crystal  symmetry  case  functional  remark  result
Ag₀.₇₄₆Pt₀.₂₅₄  Fm-3m  random alloy  r²SCAN  -  mixing energy -21.7 meV/atom; interaction parameter -0.114 eV per shared site; density 12.98 g/cm³; volume above Vegard's law -0.8 %
Y₀.₇₃₃Sr₀.₂₆₇Si  Cmcm  random alloy  r²SCAN  -  mixing energy 63.6 meV/atom; interaction parameter 0.650 eV per shared site; density 4.20 g/cm³; volume above Vegard's law -0.7 %
CuAl0.125Ga0.875Se2  I-42d  random alloy  r²SCAN  -  mixing energy 0.3 meV/atom; interaction parameter 0.011 eV per shared site; density 5.45 g/cm³; volume above Vegard's law 0.0 %
Cd₀.₇₄₃Ge₀.₂₅₇Te  F-43m  random alloy  r2SCAN+rVV10  The cell didn't keep the structure that is given, since its atoms moved up to 1.1 Å from their sites, so its values are those of a distorted form  mixing energy -10.3 meV/atom; interaction parameter -0.108 eV per shared site; density 5.69 g/cm³; volume above Vegard's law -4.6 %
Sc₀.₃₇₅Bi₀.₆₂₅VO₄  I4₁/amd  random alloy  r²SCAN  -  mixing energy 19.4 meV/atom; interaction parameter 0.498 eV per shared site; density 5.44 g/cm³; volume above Vegard's law 0.3 %
CuGa₀.₂₅B₀.₇₅S₂  I-42d  random alloy  r²SCAN  -  mixing energy 28.2 meV/atom; interaction parameter 0.602 eV per shared site; density 4.20 g/cm³; volume above Vegard's law 0.1 %
In₃TeSe₃  R-3m  random alloy  r2SCAN+rVV10  -  mixing energy 10.0 meV/atom; interaction parameter 0.093 eV per shared site; density 6.27 g/cm³; volume above Vegard's law 1.0 %
TaIr₀.₇₅Co₂.₂₅  Pm-3m  random alloy  r²SCAN  -  mixing energy 11.8 meV/atom; interaction parameter 0.084 eV per shared site; net spin moment 0.44 μB/atom; density 14.85 g/cm³; volume above Vegard's law 2.0 %
Ni0.5Mg1.5GeO4  Fd-3m  random alloy  r2SCAN+U  -  mixing energy -5.3 meV/atom; interaction parameter -0.100 eV per shared site; net spin moment 0.00 μB/atom; density 4.80 g/cm³; volume above Vegard's law -0.1 %
Cu₂CdSnTe₂.₅S₁.₅  I-42m  random alloy  r2SCAN+rVV10  -  mixing energy 28.9 meV/atom; interaction parameter 0.246 eV per shared site; density 5.77 g/cm³; volume above Vegard's law -0.2 %
Al₂.₅B₁.₅C₃  R-3m  random alloy  r²SCAN  The cell didn't keep the structure that is given, since its atoms moved up to 1.0 Å from their sites, so its values are those of a distorted form  mixing energy 88.9 meV/atom; interaction parameter 0.664 eV per shared site; density 2.91 g/cm³; volume above Vegard's law 4.9 %
LaV₀.₅Rh₀.₅O₃  P2₁/c  random alloy  r2SCAN+U  -  mixing energy 0.9 meV/atom; interaction parameter 0.018 eV per shared site; net spin moment 0.00 μB/atom; density 7.10 g/cm³; volume above Vegard's law 0.1 %
Zr3Ge0.25As0.75  P42/n  random alloy  r²SCAN  -  mixing energy -2.3 meV/atom; interaction parameter -0.049 eV per shared site; density 6.93 g/cm³; volume above Vegard's law 0.0 %
Al0.25Zr0.75B2  P6/mmm  random alloy  r²SCAN  -  mixing energy 49.3 meV/atom; interaction parameter 0.788 eV per shared site; density 5.41 g/cm³; volume above Vegard's law 1.1 %
CaV₀.₈₇₅Zr₀.₁₂₅O₃  Pnma  random alloy  r2SCAN+U  -  mixing energy 10.9 meV/atom; interaction parameter 0.499 eV per shared site; density 4.33 g/cm³; volume above Vegard's law 0.4 %
Cd0.75Sn0.25S  P63mc  random alloy  r2SCAN+rVV10  The cell didn't keep the structure that is given, since its atoms moved up to 2.0 Å from their sites and it was strained by 5%, so its values are those of a distorted form  mixing energy 14.7 meV/atom; interaction parameter 0.157 eV per shared site; density 4.74 g/cm³; volume above Vegard's law -2.6 %